Computed values

Ba2YAlO5 in P21/c, (10-1) surface plane, terminated by half a plane of Ba, with Ba, O, O, YO2, Al2O2, YO2, O, O, Ba and 2 Ba beneath, from the bulk band edges by hybrid DFT (HSE06) → electron affinity (EA) -1.39 eV
CeTeCl in Pnma, (100) surface, ending in Te over Cl, from the bulk band edges by r2SCAN+rVV10 → ionization energy 5.70 eV
PrRu2P2 in I4/mmm, (101) surface plane, P-terminated, with Ru beneath by DFT (r2SCAN) → surface energy γ 1.65 J m⁻²
Mg3Nb6O11 in P-3m1, (01-11) surface plane, Mg-terminated, with Nb beneath, from the bulk band edges by DFT (r2SCAN) → electron affinity (EA) 1.89 eV
CuCo(PO4)2 in P21/m, (10-1) surface plane, terminated by 3 O, with Co beneath, from the bulk band edges by hybrid DFT (HSE06) → ionization energy 9.23 eV
Sn0.75Mo0.25Ni3 in Pmmn, chemically disordered alloy by DFT (r2SCAN) → formation energy per atom -0.09 eV/atom
Na4AgF5 in Immm, F monovacancy, site 4j at 0.5 0 0.11 by r2SCAN with HSE06 band edges (remark: further charges may be stable) → photoluminescence linewidth at 300 K for recombination of a valence-band hole with the defect in charge state 0 0.67 eV
CdInPSe in R3m, O on P's site by r2SCAN+rVV10 with HSE06 band edges → donor level (0/+) above E_v 1.23 eV, donor level (0/+) below E_c 0.13 eV
Pd2N2F3 in C2/m by r2SCAN+rVV10 → atomic volume 15.1 Å3/atom
Sr2AlGeP in P21/m, Ge-on-Al antisite, in the growth that favours it most by r2SCAN+rVV10 with HSE06 band edges → formation energy ΔE_f with the Fermi level at the center of the bandgap 0.88 eV
CdBeTe2 in I-42d, (110) surface plane, Te-terminated, with CdBe beneath by r2SCAN+rVV10 → theoretical electronic band gap of the surface 2.30 eV
cubic ZnS, interstitial H atom neighboring a Zn monovacancy by hybrid DFT (HSE06) (remark: the host may rearrange around v_Zn–H_i(+1); shallow levels aren't counted) → highest stable q 1 e
Sr2TaO3N in Cmcm, neutral N monovacancy, N-rich by DFT (r2SCAN) → formation energy of the unrelaxed defect 4.20 eV
alpha-quartz SiO2 in P3221, Ga on Si's site next to Ga on Si's site by PBE0 → pair binding energy (> 0 is attractive) for (Ga_Si-Ga_Si)^{0} from Ga_Si^{0} + Ga_Si^{0} 0.83 eV, pair binding energy (> 0 is attractive) for (Ga_Si-Ga_Si)^{-} from Ga_Si^{-} + Ga_Si^{0} 0.79 eV, pair binding energy (> 0 is attractive) for (Ga_Si-Ga_Si)^{2-} from Ga_Si^{-} + Ga_Si^{-} -1.22 eV
SrIrP in P213, (111) surface, ending in Sr over P by DFT (r2SCAN) → work function Φ 3.35 eV
La2ZnPtO6 in P21/c, Pt on Zn's site by DD-RSH-CAM → double donor level (+/2+) above E_v 2.17 eV, double donor level (+/2+) below E_c 2.09 eV, donor level (0/+) above E_v 2.56 eV, donor level (0/+) below E_c 1.70 eV, acceptor level (−/0) above E_v 3.83 eV, acceptor level (−/0) below E_c 0.43 eV
Sc3In2Ga in P4/mmm, (001) surface, ending in In over Sc and In by DFT (r2SCAN) → work function Φ 4.13 eV
In2O3 in Ia-3, K migration by the interstitial mechanism, bixbyite, charge +1 by hybrid DFT (HSE06) → E_mig for 3D diffusion 1.90 eV
LiBeSb in P63mc, (10-10) surface plane, terminated by half a plane of Li, with BeSb beneath, from the bulk band edges by hybrid DFT (HSE06) → electron affinity (EA) 1.82 eV
TiVInC in P-3m1, (10-10) surface plane, terminated by In (out of TiVIn), with TiV (out of TiVIn) and 2 C beneath by DFT (r2SCAN) → directionally averaged tensile surface stress 1.4 N/m
Mg0.625Zn0.375GeO3 in R-3, chemically disordered alloy by DFT (r2SCAN) → E_mix -1.0 meV atom⁻¹, regular-solution interaction parameter -0.021 eV per shared site, density 5.45 g cm⁻³, relative volume deviation from Vegard's law 0.0 %
Ag2Ta4O11 in R-3c, Ag-on-Ta antisite, site 6b at 0 0 0, in equilibrium with the phases into which the crystal would decompose by r2SCAN with HSE06 band edges (remark: further charges may be stable) → formation energy at the VBM for charge state -3 8.17 eV, formation energy at the VBM for charge state -4 10.30 eV
cubic Cu3N, (210) surface plane, Cu2N-terminated, with Cu beneath, from the bulk band edges by hybrid DFT (HSE06) → electron affinity (EA) 4.16 eV
monoclinic Ga2O3, interstitial Cl atom by r2SCAN with HSE06 band edges → transition level (−/+) above E_v 2.79 eV, transition level (−/+) below E_c 1.39 eV
CuAl0.5In0.5Te2 in I-42d, chemically disordered alloy by hybrid DFT (HSE06) → theoretical bandgap 1.56 eV
Sr2V0.267Fe0.733O4 in I4/mmm, chemically disordered alloy by r2SCAN+U → mean separation between nearest-neighbor vanadium and oxygen atoms 1.89 angstrom, mean separation between nearest-neighbor iron and oxygen atoms 1.96 angstrom
pyrite-type SiN2, P incorporated on the N sublattice by DD-RSH-CAM → double donor level (+/2+) above E_v 0.38 eV, double donor level (+/2+) below E_c 6.92 eV, donor level (0/+) above E_v 0.89 eV, donor level (0/+) below E_c 6.41 eV
Ba4B2ON4 in Cmce, N vacancy by r2SCAN with HSE06 band edges (remark: further charges may be stable) → donor level (0/+) above E_v 3.17 eV, donor level (0/+) below E_c 0.84 eV, acceptor level (−/0) above E_v 3.44 eV, acceptor level (−/0) below E_c 0.56 eV, double acceptor level (2−/−) above E_v 3.71 eV, double acceptor level (2−/−) below E_c 0.29 eV
CrF5 in Pbcm, (110) surface plane, F-terminated, with 2 F beneath by r2SCAN+U+rVV10 → surface energy γ 0.10 J m⁻²
PdAuF4 in C2/c, (010) surface, ending in half a plane of Au over 2 F by DFT (r2SCAN) → out-of-plane displacement of outer gold atoms (positive away from the slab centre) -1.41 angstrom
TiN, V_Ti-mediated Zn_Ti diffusion by DFT (r2SCAN) → E_mig for 3D diffusion 3.54 eV, highest saddle-point energy for solute jumps 0.99 eV
C14H14BrNO5 in P21, self-trapped hole by r2SCAN+rVV10 → self-trapping energy 0.11 eV, level energy relative to the VBM (E − E_VBM) 0.36 eV, structural distortion energy ΔE_dist 0.25 eV